Q: What does r2SCAN give for an In atom (bonded to 6 O; 2.58 Å from the defect) at interstitial H (charge +1; as a hydroxyl; nearest metals In at 2.6 Å, Zn at 2.6 Å, In at 2.6 Å, Ga at 2.7 Å and Zn at 2.9 Å) in a-InGaZnO4 (cooling rate 3 K/ps) (remark: not checked against measurements; a learned potential made the glass; includes a lasting rearrangement of the glass; without the cell's charged background, about 0.2 eV higher per unit of positive charge; with the core hole its sign may differ)?
A: The initial-state In 1s core-level binding energy shift relative to the In average in the defect-free film is 0.38 eV and the initial-state ΔBE(In 1s) vs. the same atom without the defect is 0.13 eV.